First-principles data

Compound & Space group & Case & Theory & Remark & Result \\
\hline
Al2Mo4WTa & R-3m & (11-20) face, 4.4 Å thick film & HSE & - & work function φ 4.5 eV \\
EuHBr & P4/nmm & (100) face, 8.1 Å thick film & GGA-PBEsol & - & electron affinity (EA) 2.0 eV \\
Au7Pd & Fm-3m & nickel atom occupying a palladium lattice site (NiPd), 1 out of 4 & r²SCAN & - & substitution energy 0.9 eV \\
MoV8Ta & C2/m & - & HSE & - & V/N 14 Å3/atom \\
AlGd3MgS7 & P6_3 & neutral gadolinium monovacancy (VGd), 24-atom host supercell & r²SCAN & - & calculated maximum gap around the Fermi energy 2.244 eV; calculated energy gap between occupied and unoccupied states 0.000 eV \\
2H-AlCuO2 & - & iron atom occupying an aluminum lattice site (FeAl), 1 out of 8 & GGA-PBEsol & - & calculated maximum gap around the Fermi energy 1.222 eV; calculated energy gap between occupied and unoccupied states 0.183 eV \\
AlZn2Cu & Pmmn & - & r²SCAN+rVV10 & doubtful: it relaxed to a cell whose proportions differ from the given one's by over 8% & V/N 13 Å3/atom \\
InSc2Se & R-3m & gallium atom occupying an indium lattice site (GaIn), 1 out of 7 & r²SCAN+SOC & - & mean density of states in a window of roughly ±0.4 eV centred on EF 0.461 states/eV per atom \\
AlGa2Pd4Ca & R-3m & - & PET-MAD-S 1.6 (machine-learned potential) & - & ΔHf -0.8 eV/atom \\
ZrLiSe2 & P-3m1 & (11-20) face, 11.0 Å thick film & HSE & - & mean density of states in a window of roughly ±0.2 eV centred on EF 0.254 states/eV per atom \\
Co6Fe3Y2Lu & R-3m & - & r²SCAN & - & V/N 15 Å3/atom \\
Ba3Sc2WO9 & P-3m1 & neutral H interstitial, 30-atom cell & HSE & - & calculated energy gap between occupied and unoccupied states 0.000 eV \\